melt-quenched amorphous InGaZnO4 (quench rate 3 K/ps), In atom (bonded to 6 O at 2.14 to 2.29 Å), quenched structure 8, no defects by LAK on r2SCAN geometries (remark: such values missed their lab check, which had only other elements; a learned potential made the glass) -> quadrupole coupling C_Q of ¹¹⁵In 134 MHz